First-principles data

RuCpEt(CO)2 adsorbed on β-Si3N4(0001) with 6.0 NH2 and 6.0 NH per nm² (coverage 0.67 per nm², intact) was studied in RPBE-D3//r2SCAN+rVV10 (remark: not checked against measurements), where its binding energy to the surface (negative if bound) equals -0.65 eV.

the Mo(NH)F₆(a) + H(a) → Mo(NH)F₅(a) + HF(a) step on a β-Mo₂N(001) slab with both Mo and N in the terminating layer was studied in harmonic transition-state theory on optB88-vdW//rev-vdW-DF2 (remark: the same calculation in rev-vdW-DF2 missed its lab check on barriers; only an estimate, as no saddle converged), where its 200 °C forward rate constant per site at unit coverages, log10(k/s⁻¹) equals 0.9, its 300 °C forward rate constant per site at unit coverages, log10(k/s⁻¹) equals 3.2, its 400 °C forward rate constant per site at unit coverages, log10(k/s⁻¹) equals 4.8 and its log10(k_rev/s⁻¹) at 300 °C, per site at unit coverages equals 3.8.

Within RPBE on r2SCAN geometries, Mg on Mo's site at the top of the slip by 1/2[11-1] on (112) in Mo [Im-3m] (remark: not checked against measurements) is found to have a segregation energy at the site closest to the fault plane (negative = bound) of -0.377 eV.

Within RPBE-D3//r2SCAN+rVV10, ClF3 adsorbed on Si0.5Ge0.5(100)-(2×1), with one H on each dimer atom (coverage 0.82 per nm², reacted: split into Cl (on Si) and 3 × F (on Si), 3 Cl-F bonds opened) (remark: not checked against measurements; one random arrangement of the alloy; other products may be lower) is found to have a reactive adsorption energy E_ads vs. gas-phase adsorbate (more negative = stronger binding) of -8.91 eV.